Simulation summary

| Formula | Symmetry | System | Method | Remark | Result |
|---|---|---|---|---|---|
| trigonal BaSi2 | P-3m1 | neutral K interstitial, 54-atom cell | GGA-PBEsol | doubtful: the cells may differ in a second way, such as a distortion that only some of them made, so their differences needn't come from the stated change | density of states within about 0.4 eV of the Fermi energy 0.363 states/eV per atom |
| PtPd3In4 | R3 | - | AM05 | - | density of states within about 0.4 eV of the Fermi energy 0.305 states/eV per atom |
| LaIn2Sn | P4/mmm | Ba-for-La substitution (BaLa), 1 out of 8 | GGA-PBEsol | - | density of states within about 0.4 eV of the Fermi energy 0.508 states/eV per atom |
| TaRhSi | Pnma | - | r²SCAN | - | density of states within about 0.4 eV of the Fermi energy 0.297 states/eV per atom |
| L10 AuCu | P4/mmm | Ag-for-Au substitution (AgAu), 1 out of 16 | HSE | - | density of states within about 0.4 eV of the Fermi energy 0.218 states/eV per atom |
| CoNiGe4 | Fmmm | - | GGA-PBEsol | - | density of states within about 0.4 eV of the Fermi energy 0.394 states/eV per atom |
| Y2PdGa7 | C222 | Hf-for-Y substitution (HfY), 1 out of 6 | r²SCAN | - | density of states within about 0.4 eV of the Fermi energy 0.304 states/eV per atom |
| CaLaBi6 | P4/mmm | neutral Bi vacancy (next to 8 Bi and 4 La), 32-atom cell | optPBE-vdW | - | density of states within about 0.4 eV of the Fermi energy 0.603 states/eV per atom |
| BaPtGe | P2_13 | K-for-Ba substitution (KBa), doped with 12.5% potassium | r²SCAN | - | density of states within about 0.4 eV of the Fermi energy 0.343 states/eV per atom |
| Ta2Se | P4/nmm | Lu substituting for Ta (14-fold site), 1 in 16 | MGGAC | - | density of states within about 0.4 eV of the Fermi energy 0.474 states/eV per atom |
| ScNbGe | I4/mmm | neutral Ge-on-Sc antisite, 30-atom cell | HSE | - | density of states within about 0.4 eV of the Fermi energy 0.555 states/eV per atom |
| Au7InSn2Sb2 | Fmmm | Zn-for-Au substitution (ZnAu) (6-fold site), 1 out of 14 | rev-vdW-DF2 | - | density of states within about 0.4 eV of the Fermi energy 0.427 states/eV per atom |
| Mg5Ag6Al | C2/m | Ga-for-Mg substitution (GaMg) (site 3 of 3), 1 out of 10 | GGA-PBEsol | - | density of states within about 0.4 eV of the Fermi energy 0.265 states/eV per atom |
| WMo4Ni | P-1 | - | GGA-PBEsol | - | density of states within about 0.4 eV of the Fermi energy 1.062 states/eV per atom; G_Hill 91.28 GPa; modulus of elasticity (Hill average) 245.9 GPa; ν_VRH 0.347; polycrystalline P-wave velocity 5.756 km/s; polycrystalline transverse sound velocity 2.785 km/s |
| Pd12InSb3 | P4/mmm | - | GGA-PBEsol | - | density of states within about 0.4 eV of the Fermi energy 0.460 states/eV per atom |
| CaC6 | P6_3/mmc | La-for-Ca substitution (LaCa), 1 out of 8 | AM05 | - | density of states within about 0.4 eV of the Fermi energy 0.206 states/eV per atom |
| Ag11CuSn3Sb | Pmm2 | neutral Sn vacancy (next to 12 Ag), 32-atom cell | r²SCAN+SOC | - | density of states within about 0.4 eV of the Fermi energy 0.280 states/eV per atom |
| Zr5Te6 | P-3m1 | Mg substituting for Zr (site 1 of 4), 1 in 15 | GGA-PBEsol | - | density of states within about 0.4 eV of the Fermi energy 0.663 states/eV per atom |
| La2PdAu3Ge4 | C222 | Cu-for-Au substitution (CuAu) (4-fold site), 1 out of 9 | r²SCAN | - | density of states within about 0.4 eV of the Fermi energy 0.389 states/eV per atom |
| Nb14PtSn | Cmmm | - | GGA-PBEsol | - | density of states within about 0.4 eV of the Fermi energy 0.976 states/eV per atom |
| YCu2O4 | I41/a | - | GGA-PBEsol | - | density of states within about 0.4 eV of the Fermi energy 0.391 states/eV per atom; degree of spin polarisation around E_F 24.93 %; largest single-site spin moment (m_max) 0.246 Bohr magnetons |
| TiCu2Al | Fm-3m | As substituting for Al, 1 in 8 | GGA-PBEsol | - | density of states within about 0.4 eV of the Fermi energy 0.506 states/eV per atom |
| Y2AuAg3 | P4mm | Sr-for-Y substitution (SrY) (next to 6 Ag and 4 Au), 1 out of 8 | HSE | - | density of states within about 0.4 eV of the Fermi energy 0.309 states/eV per atom |
| Mg6InAl | P4/mmm | - | r²SCAN | - | density of states within about 0.4 eV of the Fermi energy 0.396 states/eV per atom |